* bond-breaking step Ti(CH₃)₂* → Ti(CH₃)* + CH₃* on C54-TiSi₂(131) (a < b < c) terminated in Si/Ti: RPBE//rev-vdW-DF2 (remark: the surface itself rearranges; no saddle was found on the path) proposed-path barrier height above the adsorbed initial state 1.27 eV